formula & symmetry & functional & bulk modulus B [GPa] \\
\hline
MnCoS & #215 & SevenNet-l3i5 (machine-learned potential) & 159 \\